Within r2SCAN+rVV10, AsCa₂MgSb (Cmc2₁) (at 300 K) is found to have a median mean free path of heat-carrying phonons of 32 nm, a median speed of heat-carrying phonons of 2.3 km s⁻¹ and a median phonon lifetime (heat-carrying modes) of 12 ps.